First-principles data

crystal	space group	functional	result
Mg3MnO4	I4/mmm	r²SCAN+U	calculated density 4.06 g/cm³; signed distance to the hull of all other phases (positive above) 24 meV per atom
tetragonal Cu2 Nb3 Pb2	P4/mmm, tetragonal	r2SCAN meta-GGA	atomic volume 20.6 Å3/atom